Computed values

* IrNiCu intermetallic (#107), under an applied pressure of 7.5 GPa: MS0 D(E) averaged from about 0.2 eV below to about 0.2 eV above E_F 1.114 states/eV per atom, mean carrier speed at the Fermi energy 3.164 10⁵ m/s
* Zr2B (R3m): DFT-LDA D(E) averaged from about 0.2 eV below to about 0.2 eV above E_F 0.828 states/eV per atom
* SrNiAuAg (R3m): DFT-LDA D(E) averaged from about 0.2 eV below to about 0.2 eV above E_F 0.520 states/eV per atom, mean carrier speed at the Fermi energy 5.271 10⁵ m/s
* Ta2GaC (R-3m): DFT-LDA D(E) averaged from about 0.2 eV below to about 0.2 eV above E_F 0.440 states/eV per atom, mean carrier speed at the Fermi energy 5.201 10⁵ m/s
* Ga3InN3As (#8), under biaxial strain of +3% in the (010) plane, other dimensions fixed: DFT (PBEsol) D(E) averaged from about 0.2 eV below to about 0.2 eV above E_F 0.093 states/eV per atom, strain energy 23.23 meV per atom, mean in-plane normal stress in the tension-positive convention 7.818 GPa
* TaNbSi2C4 (#156): HSEsol D(E) averaged from about 0.2 eV below to about 0.2 eV above E_F 0.269 states/eV per atom
* molybdenum vanadium carbide MoVC (#11): DFT (PBEsol) D(E) averaged from about 0.2 eV below to about 0.2 eV above E_F 0.493 states/eV per atom, polycrystalline shear modulus in the Voigt-Reuss-Hill approximation 151.2 GPa, Hill-averaged Young's modulus 379.4 GPa, direction-averaged Drude plasma frequency 4.900 eV, direction-averaged resistivity scaling figure of merit (ρ_0λ) 9.807 10⁻¹⁶ Ω m², Poisson's ratio (Hill) 0.255
* TiSnSe2Te2 (#156): OFR2 D(E) averaged from about 0.2 eV below to about 0.2 eV above E_F 0.302 states/eV per atom
* WFeIrRh intermetallic (#119): DFT (PBEsol) D(E) averaged from about 0.2 eV below to about 0.2 eV above E_F 0.692 states/eV per atom, mean carrier speed at the Fermi energy 4.286 10⁵ m/s, electron spin polarization in an energy window around E_F 0.33 %, polycrystalline shear modulus in the Voigt-Reuss-Hill approximation 158.8 GPa, Hill-averaged Young's modulus 404.5 GPa, second-order elastic constant C11 411.7 GPa
* NbAg2Cu intermetallic (#123): r2SCAN meta-GGA D(E) averaged from about 0.2 eV below to about 0.2 eV above E_F 0.559 states/eV per atom, mean carrier speed at the Fermi energy 4.365 10⁵ m/s, electron spin polarization in an energy window around E_F -9.72 %, maximum atom-resolved spin moment 1.753 μ_B, direction-averaged Drude plasma frequency 4.707 eV, in-plane Drude plasma frequency 4.444 eV
* A15 niobium: HSE06 hybrid DFT D(E) averaged from about 0.2 eV below to about 0.2 eV above E_F 0.924 states/eV per atom
* LaCu2Sn3 intermetallic (#191): optB86b-vdW (remark: doubtful) D(E) averaged from about 0.2 eV below to about 0.2 eV above E_F 0.448 states/eV per atom